tetragonal EuPd2In7 intermetallic [#139] by DFT (r2SCAN) => heat of formation -0.50 eV atom⁻¹
La9In2Ga [P4/mmm] by DFT (r2SCAN) => heat of formation -0.36 eV atom⁻¹
orthorhombic rubidium sodium copper iodide RbNaCu2I4 [#23] by r²SCAN+rVV10 => heat of formation -0.80 eV atom⁻¹
ZnSbBO5 [C2/c] by DFT (r2SCAN) => heat of formation -1.84 eV atom⁻¹
monoclinic cerium cobalt bromide CeCo2Br8 [#15] by r²SCAN+U+rVV10 => heat of formation -1.06 eV atom⁻¹
monoclinic RbNa2Mn3P4O14Cl [#15] by r²SCAN+U => heat of formation -2.46 eV atom⁻¹
tetragonal strontium gallium germanide Sr2Ga5Ge3 [#115] by DFT (r2SCAN) => heat of formation -0.35 eV atom⁻¹
rhombohedral lithium protactinium uranium sulfide Li3PaU3S8 [#166] by DFT (r2SCAN) => heat of formation -1.75 eV atom⁻¹